RPBE//r2SCAN+rVV10 gives the initially clean α-Al₂O₃(1-102) surface with 4.1 O atoms per nm² each replaced by 2 Cl (1.22 nm² cell) (remark: a rebuilt layer, which a real surface needn't reach) a shift of the vacuum level from the unmodified surface, relative to the potential deep in the slab of 1.66 eV.
HSE06 on r2SCAN geometries predicts that a Ga atom (bonded to 5 O; 3.77 Å from the defect) at interstitial H (charge -1; as H on metal; nearest metals Zn at 1.7 Å, Zn at 1.8 Å, Ga at 3.1 Å, Zn at 3.1 Å and Ga at 3.2 Å) in amorphous In-Ga-Zn-O (In:Ga:Zn = 3:2:1) (remark: such values missed their lab check; a learned potential made the glass; usually not the lowest form at this charge) has a nuclear quadrupole coupling constant C_Q of ⁷¹Ga of 9.8 MHz.
r2SCAN on HSE06 geometries predicts that K on Ga's site in wurtzite GaN (P63mc) (charge +1, spin 3/2, about Cs symmetry, nucleus: K with 5 N at 2.36 to 3.20 Å, part of the defect, 2.36 Å from the atom with the most spin) (remark: a state with opposed spins is lower; the ground state is unsure) has a ³⁹K nuclear quadrupole coupling constant (NQCC), eQV_zz/h of -2.33 MHz and a ∫(ρ↑ − ρ↓) dV over the atom's Voronoi cell of 0.111 electrons.
binary-encounter-Bethe (BEB) theory on G0W0 levels//ωB97X-D3(BJ) predicts that gaseous InH2(OH) (name: dihydrido(hydroxo)indium) (remark: this method missed its lab check) has a total electron ionization (EI) cross-section maximum of 7.22 Å².
ωB97M-V//r2SCAN+rVV10 predicts that the etch step (*O)2Si(OH)2 + HF(g) + NH3(g) → (*O)2SiF(OH) + H2O(g) + NH3(g) (HF replacing OH, with NH3 as the proton's relay) on hydroxylated α-quartz SiO₂(0001) with 9.7 geminal silanols per nm² (1.44 nm² cell) (remark: not checked against measurements) has a ΔE_rxn (separated reactants → separated products) of -0.09 eV, a final-state energy before desorption, relative to the separated reactants of -0.81 eV and a co-desorption energy of the two gaseous products of 0.71 eV.
HSE06 hybrid DFT predicts that the complex formed by Fe at the Ga position and Li at the Ga position in beta-gallium sesquioxide (charge -2, spin 5/2, on the Ga site with 6 O at a mean 2.00 Å and the Ga site with 6 O at a mean 2.00 Å, about C1 symmetry, nucleus: O with 3 Ga at 1.85 to 2.11 Å and 1 Fe at 2.08 Å, 2.08 Å from the atom with the most spin) has a spin-up minus spin-down p occupation in the atom's PAW sphere of 0.062 electrons.
ωB97X-D3(BJ) predicts that the gas-phase ligand exchange Mo((CH3)3CN)2(N(CH3)2)2 + SiH(CH3)3 → MoH((CH3)3CN)2(N(CH3)2) + Si(CH3)3(N(CH3)2) has an entropy of reaction at 298 K and 1 bar of 8.3 J/(mol K) and a ZPE contribution to the enthalpy of reaction of 1.1 kJ/mol.
DFT (PBEsol) gives orthorhombic YCoGe₂ (Cmcm) (remark: not checked against measurements) a Sharvin conductance per unit area through the (111) plane of 0.667 ×10¹⁵ S/m² and an orientation-averaged ballistic conductance per unit area of 0.567 ×10¹⁵ S/m².
r2SCAN+rVV10 gives the reaction Si-O + CH3OH → Si-OCH3 + H-O of one molecule with one Si-O bond in silicon oxycarbide (amorphous, 9 at% C, 0 at% H, model formula Si₄₂C₁₀O₆₄) (at one 1.67 Å bond picked for a low transition state, with the attacked Si bonded to 4 O, and the leaving O to 2 Si at an angle of 133° to the bond, at the transition state) (remark: the glass is a bond-switching model) a Bader charge on Si at the site of attack of 3.26 e, an atoms-in-molecules (AIM) net charge of the leaving oxygen of -1.52 e, a net Bader charge on the reacting molecule's O of -1.35 e and a Bader charge of the transferred hydrogen of 0.67 e.
LC-ωPBE-D3(BJ)/SMD//B3LYP-D4 predicts that the aqueous oxidation of the Ge-Si bond of GeH3-SiH3 (a cluster model of SiGe) by H2O2 with HF (3 further explicit waters, etchant at 1 mol/L, its parts already together, multistep oxidation) (remark: this method missed its lab check; ωB97M-V's barriers for Ge and SiGe are far above those from measured etch rates) has an effective activation Gibbs energy at 25 °C (maximum rise above the lowest preceding minimum, reactants included) of 145.0 kJ/mol and a log10 of the reaction rate per bond in 1/s from the Eyring equation at 25 °C with the preassociated etchant complex at 1 M of -12.6.
r2SCAN molecular dynamics gives one impact of a neutral 25 eV Kr atom on fluorinated monoclinic HfO2(-111), with 18.3 F per nm² (incident along the normal, on a line that passes 1.14 Å from F 1.0 Å above the top and 1.30 Å from Hf 0.5 Å below the top, slab at 0 K) (remark: one trajectory, not a mean) a largest depth attained by Kr along the inward normal from the uppermost host atom (negative above it) of -0.52 Å, a minimum projectile–F distance along the trajectory of 1.93 Å, a minimum projectile–Hf distance along the trajectory of 2.05 Å and a minimum projectile–O distance along the trajectory of 2.23 Å.
r2SCAN molecular dynamics gives a recoiling Si atom in Si3N4 (β-Si3N4 structure, bonded to 4 N, 182-atom cell at 0 K, kicked about 3° off [0001], 31° from pointing at a bonded neighbour, on a line that passes 0.1 Å from the Si atom 2.9 Å ahead, one trajectory after a recoil of 106 eV) a PKA displacement at t = 412.98 fs of 0.17 Å.
optB86b-vdW on r2SCAN geometries predicts that In in solid solution in tetragonal NbAl₃ (niobium trialuminide) (I4/mmm) (rich limits set by the pure elements or spontaneous vacancies, ignoring other compounds) (remark: the same calculation in r2SCAN missed its lab check) has an equilibrium activation energy for diffusion by the Al vacancy mechanism, relative to its most stable site (Nb-rich limit) of 2.30 eV and an activation energy for Al-vacancy-mediated diffusion at equilibrium under Al-rich conditions, referenced to the most stable site of 2.86 eV.
RPBE//r2SCAN+rVV10 gives the removal of one surface atom as CS2(g) on initially bare 4H-SiC(11-20), after adsorbing 14.9 S per nm² (1.07 nm² cell) (remark: not checked against measurements; a rebuilt layer, which a real surface needn't reach; an upper bound) an E_rem, lowest value among the sites found, any ligands sourced from the surface of 1.85 eV.
HSE06 on r2SCAN geometries predicts that an O atom (bonded to 2 In, 1 Ga and 1 Zn; 3.44 Å from the defect) at an O vacancy with one H 3.2 Å away (charge -1; as H on metal; the missing O was bonded to 2 In, 1 Ga and 1 Zn; the metals nearest to the vacant site are Ga at 1.5 Å, In at 1.9 Å, In at 2.1 Å, Ga at 3.7 Å and In at 3.8 Å) in amorphous In-Ga-Zn-O (In:Ga:Zn = 4:1:1) (remark: such values missed their lab check; a learned potential made the glass; it may ionize in a larger cell; metals trap two of the electrons, and in HSE06 such forms are almost never as stable as charge +1; includes a lasting rearrangement of the glass) has a ¹⁷O C_Q of -1.89 MHz.
RPBE//rev-vdW-DF2 gives the reaction TiO(CH3CH(CH3)O)3* → TiO(CH3CH(CH3)O)2* + CH3CH(CH3)O* on N/Ti-terminated TiN(100) a transition-state energy relative to the adsorbed reactant of 1.35 eV.
DFT (PBEsol) predicts that the complex formed by Zr at the Ta position and the Ta vacancy in rock-salt tantalum(IV) carbide (Fm-3m) (in the lowest form on its migration path) (remark: a rival form or path lies close; not checked against measurements) has a relaxation volume of 0.2 Å^3.
r2SCAN+rVV10 gives initially bare Al(100), after adsorbing 0.8 S per nm² (1.27 nm² cell) a Q_Bader (mean, before modification) of surface Al that ends up bonded to 1 added S of 0.00 e, a mean net atomic charge (Bader) after modification, surface Al with 1 added S neighbors of 0.53 e, a mean interatomic distance, prior to modification, along the Al–Al back bonds that stay intact, for surface Al binding 1 added S of 2.839 Å and an average length of the unbroken Al–Al back bonds after surface modification, for surface Al atoms with 1 added S attached of 2.944 Å.
HISS predicts that fluorine substituting for oxygen in amorphous indium gallium oxide with In:Ga = 1:1 (remark: a learned potential made the glass; not checked against measurements; a lower hop is often missed; one hop doesn't show how mobile it is) has a standard deviation over sites of the lowest single-hop barrier for F migration, charge +1 of 0.82 eV.
HSE06-D3(BJ)//r2SCAN+rVV10 predicts that the reaction O-H* + MgCp2 → O-Mg(C5H5)* + CpH (first ligand exchange) on hydroxylated monoclinic ZrO2(-111), with 4.5 bridging OH per nm² (1.33 nm² cell) (remark: r2SCAN+rVV10 missed its lab check on barriers; a higher saddle may lie on the way) has an energy of the transition state with respect to the infinitely separated reactants of -1.25 eV and an activation barrier for the reverse reaction, starting from the adsorbed products of 0.42 eV.
r2SCAN+rVV10 gives near-interface Si dangling bond (back bonds: 2 Si, 1 O) in SiO₂ on Si(001) (1.2 Å into the Si from interface 1, total charge 0, reaction: Si• + H2 → Si-H + H) (remark: one path at one site in one model; the same calculation in HSE06 missed its lab check) a reaction energy at infinite separation of reactants and products of 1.00 eV.
PBEsol on rescaled r2SCAN geometries gives cleavage along the (210) plane of cubic SrO (strontium monoxide) (Fm-3m) (with a stepped cut in a cell of 5.16 × 11.54 Å) (remark: not checked against measurements; may depend on the slab's thickness) an ideal work of separation to form two relaxed surfaces in the most favorable configuration found with r2SCAN of 1.637 J/m2.
optB86b-vdW on r2SCAN geometries gives Cr migration by the vacancy mechanism in Nb2N (P-31m) (on Nb's site, paired with a vacancy of Nb) (remark: the same calculation in r2SCAN missed its lab check) a diffusion activation energy at constant vacancy concentration of 2.67 eV.
RPBE predicts that the complex formed by N at the Se position and the Se vacancy in 2H-tungsten(IV) selenide (P6₃/mmc) (2H polytype, at the measured lattice, charge 0, C1 but nearly C3v symmetry, local vibrational mode: the highest of 3, mainly a stretch of W-N) has a harmonic frequency ω of 679 cm⁻¹.
HSE06 hybrid DFT gives Ru at the Al position in tetragonal GaAlSb₂ (P-4m2) (an ordered alloy) (remark: unreliable, as a larger cell changes the relaxation energy greatly) a Franck–Condon relaxation energy on electron trapping by the +1 charge state of 0.17 eV and a ⟨ħω⟩ (e⁻ capture, initial q = +1) of 17 meV.
r2SCAN + Landauer transport gives the Ti-doped Σ7 (321)[-111] symmetric tilt grain boundary of fcc Ir (substituting for Ir, 3.62 solute atoms per nm²) (remark: this method missed its lab check on pure metals' clean boundaries; the solute hardly binds there; the solute's site lies off the boundary plane; may not be converged) a RA_doped − RA_clean of 0.117 fΩ m², a resistance–area product (RA) of 0.872 fΩ m², a mean electron reflection probability of 63.6 % and an areal Landauer conductance of 0.7293 ×10¹⁵ S/m².
B3LYP-D4/C-PCM gives the Si-O bond-breaking step in wet etching of a silylated oxide or low-k film by aqueous HF₂⁻ (cluster model Si(CH₂Cl)(CH₃)₂-OSiH₃) (3 further explicit waters, etchant at 1 mol/L, associative path) (remark: this method missed its lab check) a Gibbs free energy rise ΔG (25 °C, between the two barrier-defining points of ωB97M-V) of 87.9 kJ/mol.
G0W0@ωB97X-D3(BJ)//ωB97X-D3(BJ) predicts that gaseous MnMe (name: methylmanganese) (remark: not checked against measurements; a ground state's spin is unsure) has a BE of occupied level 1 (levels counted from the highest, degeneracies grouped) of 6.8 eV, a BE of occupied level 2 (levels counted from the highest, degeneracies grouped) of 9.5 eV, a BE of occupied level 3 (levels counted from the highest, degeneracies grouped) of 10.1 eV, a BE of occupied level 4 (levels counted from the highest, degeneracies grouped) of 12.6 eV, a BE of occupied level 5 (levels counted from the highest, degeneracies grouped) of 13.1 eV and a BE of occupied level 6 (levels counted from the highest, degeneracies grouped) of 13.2 eV.
DD-r2SCAN gives the complex formed by the Si vacancy and an interstitial O atom in zinc-blende SiGe (an ordered alloy, net spin 1 μB at charge -1 and 0 μB at charge -2) (remark: the same atoms are lower as another defect) a (-1/-2) double acceptor level above the valence band of 0.87 eV and a (-1/-2) double acceptor level below the conduction band of 0.23 eV.
r2SCAN-D4/SMD//B3LYP-D4 with 12 explicit outer waters gives the formation of [Cu(C₉H₆NO)(H₂O)] and 3 H₂O from [Cu(H₂O)₄]⁺ and C₉H₆NO⁻ in aqueous solution (ligand, in any protonation state: 8-hydroxyquinolinate) (remark: the same calculation in ωB97M-V/SMD missed its lab check; the method's mean absolute error on like measurements is 2.9 log units) a log10 K_assoc at T = 25 °C of 10.3.
r2SCAN on HSE06 geometries gives the complex formed by C at the N position and O at the N position in hexagonal boron nitride (at the measured lattice, charge +1, spin 1/2, about Cs symmetry) a summed spin population Σρ(B) of 0.11 electrons, a summed spin population Σρ(C) of 0.57 electrons, a summed spin population Σρ(N) of 0.31 electrons and a summed spin population Σρ(O) of 0.01 electrons.
r2SCAN meta-GGA gives the recoil ejection of Cl from the surface of Si(110):H (1 H per top Si) + 4.8 HCl/nm² (kick along the outward normal to the Cl atom, which has 1 Cl-Si bond to the surface and is outermost, 1.25 nm² cell at 0 K) (remark: this method missed its lab check on differences between elements' cohesive energies) a neutral Cl removal energy at frozen geometry of 4.49 eV.